Simulation summary

## FeGa₂Se₄ [No. 111]
DFT (r2SCAN) results
max. atomic moment: 3.31 μB
net magnetization: 0.00 T
FM stabilisation energy against the most favourable competing order: -24 meV per magnetic atom

## Fe₃Rh₃Sn₂ [No. 47]
DFT (r2SCAN) results
max. atomic moment: 3.27 μB
net magnetization: 0.00 T
abs((N_↑ − N_↓)/(N_↑ + N_↓)) at EF: 0.00 %
FM stabilisation energy against the most favourable competing order: -10 meV per magnetic atom